DFT results

compound & system & method & remark & result \\
\hline
O at the Mo Σ3 (112) symmetric tilt GB with [1-10] tilt axis (bcc) & one segregated atom for every 0.73 nm² of boundary & RPBE & the same calculation in r2SCAN missed its lab check & E$_{seg}$,min (from a bulk Mo interstitial site, negative if bound) -1.38 eV \\
C at the Mo/TiN coincidence phase boundary, (110) plane of Mo against the Ti-terminated (111) plane of TiN & one impurity atom per 0.98 nm², near-coincidence match of 14:13 surface cells, in-plane rotation 0.8°, misfit accommodated by straining TiN 0.2% and -2.7% & DFT (PBEsol) & not checked against measurements; an idealized interface, with no sites tried inside the TiN & E$_{seg}$,min (from a bulk Mo interstitial site, negative if bound) -2.19 eV \\
B at the Mo(110)/TaN(0001) coincidence interface with N-terminated WC-type TaN & one impurity atom per 1.05 nm², near-coincidence match of 15:14 surface cells, in-plane rotation 0.4°, misfit accommodated by straining TaN 1.4% and -0.7% & RPBE & not checked against measurements; an idealized interface, with no sites tried inside the TaN & E$_{seg}$,min (from a bulk Mo interstitial site, negative if bound) -1.81 eV \\
N-segregated Mo(110)/Ti(0001) coincidence interface & solute coverage 1 atom per 1.05 nm², 15:14 coincidence cell, 0.4° rotation, Ti strained 1.4% and -0.6% & r2SCAN meta-GGA & not checked against measurements; an idealized interface, with no sites tried inside the Ti; the partner has distorted & E$_{seg}$,min (from a bulk Mo interstitial site, negative if bound) -3.91 eV \\
C segregated to the coincidence interface between Mo(110) and N-terminated wurtzite AlN(000-1) & most stable interstitial site, 0.84 nm² per solute atom, 6:5 coincidence of surface unit cells, 19.5° in-plane rotation, strain in AlN of 1.4% and -0.6% & r2SCAN meta-GGA & not checked against measurements; an idealized interface, with no sites tried inside the AlN & energy of the segregated solute minus that of the solute on an interstitial site in bulk Mo -1.10 eV \\
interfacial H in the Mo(110)/SiO$_{2}$(0001) coincidence interface (crystalline SiO$_{2}$, α-quartz structure, O-terminated) & one impurity atom per 1.19 nm², near-coincidence match of 17:6 surface cells, in-plane rotation 4.7°, misfit accommodated by straining SiO$_{2}$ -0.9% and -4.3% & RPBE & not checked against measurements; an idealized interface, with no sites tried inside the SiO2; the partner has distorted & E$_{seg}$,min (from a bulk Mo interstitial site, negative if bound) -0.97 eV \\